First-principles data

Task: estimate the r2SCAN with HSE06 band edges result for Cd_Hf in tetragonal HfO2.
Answer: zero phonon line (electron capture at charge 0) 4.45 eV, relaxation energy (electron capture at charge 0) 3.61 eV, mean phonon energy (electron capture at charge 0) 75 meV and classical barrier to nonradiative capture (electron capture at charge 0) 0.05 eV